First-principles data

Calculations on an O atom (bonded to 2 In and 1 Ga; 2.81 Å from the defect) at interstitial H (charge +1; as a hydroxyl; nearest metals Zn at 2.3 Å, Zn at 2.3 Å, Zn at 2.5 Å, In at 2.6 Å and Ga at 2.9 Å) in amorphous-phase InGaZnO₄ with DFT-r2SCAN (remark: such values missed their lab check; a learned potential made the glass) yield a ¹⁷O quadrupolar coupling constant C_Q of 4.55 MHz and an asymmetry parameter of the nuclear quadrupole interaction of 0.51.